Calculated properties

[rev-vdW-DF2] surface reaction RhCl* + H* = Rh* + HCl* on the (100) facet of Rh (remark: this method missed its lab check; freeing the products takes more than this barrier; no saddle, and the path may rise further; a reactant or product has no intact minimum): peak energy of the proposed reaction pathway with respect to the separately adsorbed reactants = 1.52 eV
[RPBE//rev-vdW-DF2] reaction ScCl3* + SiH3* → ScCl2* + SiH3Cl* on Sc/Si-terminated ScSi(010) (axes c < a < b) (remark: no saddle was found on the path): peak energy of the proposed reaction pathway with respect to the separately adsorbed reactants = 2.39 eV